Calculated properties

- amorphous SiO<sub>2</sub> with 4.1 OH/nm², reaction [CH3O3S]* + Ru(EtCp)2 → EtCp* + [CH3O3S]Ru(EtCp) (Ru(EtCp)2 = bis(ethylcyclopentadienyl)ruthenium) at a full inhibitor layer of methanesulfonic acid (bound by MeSO3H + OH* → CH3SO3* + H2O; 3.4 per nm²), less one molecule per cell,, 1.45 nm² cell: optB88-vdW//r2SCAN+rVV10 (remark: not checked against measurements; from a constrained structure, not a true saddle; one patch of a glass that a learned potential made; the constraint may raise the top; the slab has a lower form) transition-state energy relative to the separated reactants 2.47 eV, E<sub>TS</sub> − E<sub>IS</sub>, with the adsorbed state as initial state (IS) 3.62 eV